First-principles data

* amorphous Ga-Zn-O with Ga:Zn = 1:5, Zn atom (bonded to 4 O; 3.08 Å from the defect) at an O vacancy holding one H (charge +1; as H on metal; the missing O was bonded to 4 Zn; nearest metals Zn at 1.9 Å, Zn at 2.0 Å, Zn at 2.0 Å, Zn at 2.4 Å and Zn at 3.1 Å): DFT-r2SCAN (remark: not checked against measurements; a learned potential made the glass; without the cell's charged background, about 0.2 eV higher per unit of positive charge; with the core hole its sign may differ) initial-state Zn 1s binding-energy shift (relative to its element's mean in the defect-free film) -0.63 eV, initial-state Zn 1s binding-energy shift (relative to the same atom without the defect) 0.06 eV
* reactant complex of the gas-phase protolysis WH2Cp2 + CH3CH2OH → WH2(CH3CH2O)Cp + CpH, singlet spin state: PW6B95-D3(BJ)//ωB97X-D3(BJ) (remark: not checked against measurements) enthalpy at 298 K relative to the separated reactants -29.3 kJ/mol
* HI/Si-terminated NiSi2(111) with an I precoverage of 6.9 nm⁻², surface cell area 1.15 nm²: optB88-vdW//rev-vdW-DF2 (remark: the same calculation in rev-vdW-DF2 missed its lab check on clean surfaces; an adsorbed state may be short-lived) adsorption energy (negative if bound) -0.39 eV
* hydroxyl-covered hexagonal La2O3(0001) bearing 10.0 OH groups per square nanometer, surface O atom (bonded to 3 La; 1.0 Å below the adsorbate-free surface's top heavy atom) beside the adsorbed product of the step O-H* + ZnEt2 → O-ZnEt* + C2H6, areal coverage of 0.83 per square nanometer: PBEsol ΔSCF on r²SCAN+rVV10 geometries (remark: its lab check passed, but had no case like this; one of several forms of this termination; the surface is metastable, as it has a lower form; the substrate's O line converged slowly; the product may have lower forms; a little less sure, as it converged slowly) core-level O 1s binding-energy shift (relative to the substrate's own line) -0.19 eV
* aqueous conversion of [Mg(C2H7O7P2)(H2O)4]⁺ (octahedral, singlet, ligand bound by 2 phosphoryl O, protonated at alcohol O and phosphoryl O ×3) to [Mg(C2H7O7P2)(H2O)5]⁺ (octahedral, singlet, ligand bound by 1 phosphoryl O, protonated at alcohol O and phosphoryl O ×3), balanced by liquid water; ligand, in any protonation state: 1-hydroxyethane-1,1-diphosphonate: PBE0-D3(BJ)/SMD//B3LYP-D4 with no outer waters (remark: not checked against measurements) standard Gibbs energy change at 25 °C 7.2 kJ/mol
* isolated Co adatom on Zn(0001) at an A step (square microfacet): r²SCAN+rVV10 (remark: this method missed its lab check on metal adatoms; the adatom is metastable, as it's lower once it enters or rearranges the surface) adsorption energy at the step's foot, from the free atom (negative if bound) -3.608 eV
* the aqueous cleavage of the Sn-O bond of Sn(CH3)2(OH)-OSn(OH)2CH3 (a cluster model of a tin-oxo resist) by F⁻, 3 further explicit waters, etchant at 1 mol/L, a path on which the metal first binds the new group: LC-ωPBE-D3(BJ)/SMD//B3LYP-D4 (remark: this method missed its lab check; includes the metal's uptake of water; the metal may hold too few waters; forms with a further bridge, which can be much lower, were left out) Gibbs energy of the reactant complex relative to the separated reactants (25 °C) 13.9 kJ/mol, Gibbs energy of the first transition state relative to the separated reactants (Sn-F forms and Sn-O breaks, 25 °C) 21.1 kJ/mol, Gibbs energy of the intermediate relative to the separated reactants (with the bond whole and a new group other than water on the metal, 25 °C) -0.3 kJ/mol, Gibbs energy of the product complex relative to the separated reactants (25 °C) 18.0 kJ/mol
* ferroelectric LiNbO3 in R3c, substitutional Br impurity at the O site (Br_O): DD-RSH-CAM (remark: an unsure finite-size correction; a lower state may be missing; this method missed its lab check) transition level above valence band (+7/+5) 1.96 eV, transition level below conduction band (+7/+5) 4.23 eV
* Q³ α-cristobalite SiO2(101) surface (4.9 SiOH nm⁻²), band of the Hf-N stretch of N bonded to two C and Hf (mixed with the rock of CH3 bonded to N; symmetric N-C stretch of CH3 bonded to N; the higher in wavenumber of 2 such; one mode per cell) at the reacting site before the step O-Hf(C5H5)(NMe2)2* → O-HfH(C5H5)(NMe2)* + MeN=CH2 (earlier: HfCp(NMe2)3 binds at O-H and loses NMe2 as HNMe2), cell area 1.6 nm²: rev-vdW-DF2 (remark: such values missed their lab check in r2SCAN+rVV10) harmonic wavenumber 532 cm-1
* MgO in Fm-3m, N on O's site next to Sc on Mg's site, in its lowest form at each charge: DD-r²SCAN (remark: the pair may not be bound; not checked against measurements) transition level above valence band (+2/+1) 1.39 eV, pressure coefficient of the transition level's height above the valence band (+2/+1) -21 meV/GPa, pressure coefficient of the transition level's depth below the conduction band (+2/+1) 85 meV/GPa
* Mo(110) (clean surface), N atom (bonded to 2 C and Mo, and to Mo of the surface; one of 2 alike) of intact adsorbed Mo(NtBu)2(NMe2)2, areal coverage of 0.65 per square nanometer: r²SCAN ΔSCF on r²SCAN+rVV10 geometries (remark: not checked against measurements; at best metastable, as a reacted form is lower) core-level N 1s binding-energy shift (relative to N bonded to 2 C and Mo in gaseous Mo(NtBu)2(NMe2)2, after adding the adsorbate-free surface's work function) 0.11 eV, initial-state part of the N 1s shift (relative to N bonded to 2 C and Mo in gaseous Mo(NtBu)2(NMe2)2, after adding the adsorbate-free surface's work function) 2.12 eV, final-state (screening) part of the N 1s shift (relative to N bonded to 2 C and Mo in gaseous Mo(NtBu)2(NMe2)2, after adding the adsorbate-free surface's work function) -2.01 eV
* SiH3 adsorbed on Si-terminated IrSi(011) (axes b < a < c) precovered with 4.4 PF3 per nm², surface cell area 1.57 nm²: r²SCAN+rVV10//rev-vdW-DF2 (remark: the same calculation in rev-vdW-DF2 missed its lab check on clean surfaces; an adsorbed state may be short-lived) formation energy (against SiH4(g) and H2(g)) -0.80 eV, change in adsorption energy from the clean surface (positive if weaker) 0.88 eV
* cleavage of the Si–O bond by H3PO4 in water for the SiF3-OGe(OH)3 cluster model of oxidized SiGe, microsolvated by 3 extra waters, 1 mol/L etchant, associative route, not the most favorable path found: LC-ωPBE-D3(BJ)/SMD//B3LYP-D4 (remark: this method missed its lab check) Gibbs energy barrier at 25 °C (largest rise from the reactants or any minimum reached first) 61.2 kJ/mol
* amorphous Al2O3 with 7.2 OH per nm², C atom (bonded to O and 2 C; one of 2 alike) of intact adsorbed 2,2,6,6-tetramethyl-3,5-heptanedione (enol), coverage 0.45 per nm²: r²SCAN on r²SCAN+rVV10 geometries (remark: one small patch, and a learned potential made the glass; the surface is metastable, as it has a lower form) Bader charge of C (ground state) 0.59 e, range of the initial-state C 1s shifts over the like atoms (highest less lowest) 0.10 eV
* amorphous In-Ga-Zn oxide (In:Ga:Zn = 1:4:1), O atom (bonded to 3 Ga at 1.83 to 1.97 Å) (the lower in coupling of 2 such), defect-free, quenched sample 7: LAK on r²SCAN geometries (remark: such values missed their lab check; a learned potential made the glass) quadrupole coupling C_Q of ¹⁷O 3.61 MHz
* NH2OH + SiH3(GeH3) reaction yielding SiH3(ONH2) + GeH4 in water, un-ionized molecules at 1 M in pure water, without explicit solvation: r²SCAN-D4/SMD//B3LYP-D4 (remark: checked against only a few measurements) Gibbs energy of reaction at 25 °C -53.8 kJ/mol
* HfO2, recoil event initiated on the hafnium sublattice, P2₁/c baddeleyite, a < b < c, β = 99°, CN = 7 (O), 192-atom box at 0 K: r²SCAN molecular dynamics (remark: this method missed its lab check in oxides) mean threshold displacement energy (for any lasting damage, over 6 random directions) 34.7 eV, lowest threshold displacement energy (for a Frenkel pair, not necessarily of the struck atom, of 12 directions tried) 31.1 eV
* acid hydrolysis of the Si-C bond of SiF3-CH2NH2 by H3O⁺ in water (cluster model of an as-deposited or plasma-treated low-k film), microsolvated by 3 extra waters, 1 mol/L etchant, associative route: PBE0-D3(BJ)/SMD//B3LYP-D4 (remark: this method missed its lab check) Gibbs energy barrier at 25 °C (largest rise from the reactants or any minimum reached first, even off the path) 124.9 kJ/mol, log10 of the Eyring rate per bond in s⁻¹ (25 °C, 1 mol/L of etchant) -9.1
* amorphous In-Zn-O with In:Zn = 2:1, O atom (neighbours Zn at 1.92 Å (which has 4 O), In at 2.05 Å (5 O), In at 2.12 Å (5 O); 2.5 Å from the defect) at an O vacancy (charge +2; the missing O was bonded to 3 In and 1 Zn; nearest metals In at 2.3 Å, In at 2.5 Å, In at 2.6 Å, In at 2.8 Å and Zn at 2.9 Å): r²SCAN with a full core hole (remark: such values missed their lab check; a learned potential made the glass; includes a lasting rearrangement of the glass) shift of the onset of the O K-edge absorption (relative to the same atom without the defect) -0.30 eV, shift of the centroid of the O K-edge absorption (relative to the same atom without the defect) 0.05 eV
* polar orthorhombic (Pca21) Hf0.5Zr0.5O2 with Gd on 6.25% of the cation sites, Ge on 3.12% of the cation sites and compensating vacancies on 1.56% of the O sites, stress-free, one quasi-random Zr15Hf14Gd2GeO63 cell, single domain, axis 1 the long one and 3 along the polarization as counted from fluorite: DFT-r2SCAN (remark: not checked against measurements; functionals disagree widely) piezoelectric constant d33 -0.7 pm/V, piezoelectric constant d33,f of a clamped film (along c) -2.28 pm/V
* heavily silicon-doped GaAlAs2 (P-4m2) with 12.5% aluminum-site substitution (1.4×10²¹ cm⁻³), ordered alloy, periodic dopants in charge state q = 0, undoped lattice parameters from r2SCAN, w/o SOC: DFT-r2SCAN (remark: not checked against measurements) band velocity relative to the undoped band's (corrected for the array's band folding, at the Fermi surface) 0.98, spectral weight kept by the unfolded band (at the Fermi surface) 90 %, share of the band on Si (at the Fermi surface) 5.5 %, share of the band on the replaced atom before doping (at the Fermi surface) 1.3 %
* non-crystalline AlF3, ligand transfer F* + BCl3 → Cl* + BFCl2, which hands Cl to a top Al atom (originally bonded to 5 F), 1.39 nm² surface cell: RPBE//r²SCAN+rVV10 (remark: not checked against measurements; one site of one small amorphous model) adsorption energy before reaction (negative if bound) 0.10 eV, reaction energy (from the separated reactants to the separated products) -0.21 eV, reaction energy (from the separated reactants to the adsorbed products, before desorption) -0.14 eV, desorption energy of the gaseous product -0.07 eV
* antipolar Pbca Hf0.5Zr0.5O2 co-doped with 6.25% La and 6.25% Gd on the cation sublattice and charge-compensated by 3.12% vacancies on the O sublattice, zero external stress, random alloy modelled by one Hf14Zr14La2Gd2O62 SQS: DFT-r2SCAN (remark: not checked against measurements) energy relative to the polar Pca21 phase 0.9 meV per formula unit
* otherwise H-covered Al0.5Ga0.5N(0001), reaction NH2* + H* → NH3(g) (recombinative desorption) at two neighbouring top atoms (Ga-NH2 and Ga-H), H on three top atoms in four, 1.02 nm² cell: HSE06-D3(BJ)//r²SCAN+rVV10 (remark: not checked against measurements; one random arrangement of the alloy; the initial surface has a lower form; the surface rearranged as it relaxed) reaction energy (to the separated products) 3.10 eV, reaction energy (to the adsorbed products, before desorption) 1.17 eV
* GaP, complex formed by a substitutional Si impurity at the Ga site and a substitutional N impurity at the P site (Si_Ga–N_P), charge -1, Cs symmetry, local vibrational mode: the 7th highest of 8, in a phonon gap: DFT-r2SCAN share of the mode's kinetic energy (on the defect's Si) 0.21, share of the mode's kinetic energy (on a P 2.43 Å from the defect's Si, the higher in share of 2 such) 0.16, share of the mode's kinetic energy (on a P 2.43 Å from the defect's Si, the lower in share of 2 such) 0.13, share of the mode's kinetic energy (on a nearby Ga) 0.06, angle of the motion from a ⟨110⟩ direction (for the defect's Si) 2 degrees
* bare, unpassivated (100) TiN, Cl atom (in Cl3Zr; bonded to Zr, and to Ti of the surface; one of 3 alike) of the adsorbed product of the step ZrCl4 → ZrCl3* + Cl*, areal coverage of 0.86 per square nanometer: PBEsol ΔSCF on r²SCAN+rVV10 geometries (remark: not checked against measurements; the product may have lower forms) core-level Cl 2p3/2 binding-energy shift (relative to Cl bonded to Zr in gaseous ZrCl4, after adding the adsorbate-free surface's work function) -3.58 eV
* P adatom on W(100): transition-state theory on RPBE with r²SCAN+rVV10's prefactor (remark: the same calculation in r2SCAN+rVV10 missed its lab check on barriers) rate per path of hopping in the easiest direction (25 °C) 5.4e-16 s⁻¹, rate per path of hopping in the easiest direction (100 °C) 2.5e-10 s⁻¹, rate per path of hopping in the easiest direction (250 °C) 0.00073 s⁻¹, rate per path of hopping in the easiest direction (400 °C) 2.8 s⁻¹
* Si2N2O in Cmc21, O antisite on the N site (O_N), total magnetic moment 0 μB for q = +1 and 1 μB for q = 0: HSE06 + one-dimensional multiphonon theory (remark: one charge is never the lowest (negative U); one vibration describes it poorly; such values missed their lab check badly, and real capture can be far faster) direct multiphonon capture cross-section at 300 K (hole capture at charge 0) 8.4e-22 cm², direct multiphonon capture cross-section at 150 K (hole capture at charge 0) 4e-22 cm², direct multiphonon capture cross-section at 450 K (hole capture at charge 0) 2.6e-21 cm², direct multiphonon capture coefficient at 300 K (hole capture at charge 0) 6.5e-15 cm³/s, activation energy of the capture cross-section near 300 K (hole capture at charge 0) 0.05 eV
* bimolecular gas-phase exchange TiHBr3 + SiH4 → TiH2Br2 + SiH3Br: CCSD(T)//ωB97X-D3(BJ) (remark: not checked against measurements; the saddle lies below the separated products; its basis overbinds saddles with such heavy atoms, so the barrier is probably too low) activation enthalpy at 298 K (from separated reactants, singlet path) 92.7 kJ/mol
* substitutional F at the O site in a-InGaZnO with In:Ga:Zn = 1:2:1, avg. over sites: HSE06 (relaxed in HSE06) (remark: a learned potential made the glass; not checked against measurements; the sites that gave a value needn't be typical) Fermi level, counted upwards from the conduction band minimum, at which the ion takes two electrons and parts into a neutral O vacancy and a distant ion (charge +1) 0.47 eV
* aqueous Ga(OH)F(H2O)-OGa(OH)2(H2O) + HF reaction (Ga–O cleavage, Ga2O3 cluster model), 3 additional explicit waters, etchant concentration 1 mol/L, via initial coordination of the entering group to the metal: LC-ωPBE-D3(BJ)/SMD//B3LYP-D4 (remark: this method missed its lab check; includes the metal's uptake of water; the metal may hold too few waters; forms with a further bridge, which can be much lower, were left out) Gibbs energy of the reactant complex relative to the separated reactants (25 °C) -21.0 kJ/mol, Gibbs energy of the first transition state relative to the separated reactants (Ga-F forms and H transfer, 25 °C) 14.2 kJ/mol, Gibbs energy of the product complex relative to the separated reactants (25 °C) -19.4 kJ/mol
* amorphous In-Zn-O with In:Zn = 1:3, O atom (bonded to 3 Zn at 1.90 to 1.96 Å), no defects, quench #6: LAK on r²SCAN geometries (remark: such values missed their lab check; a learned potential made the glass) quadrupole coupling C_Q of ¹⁷O -1.84 MHz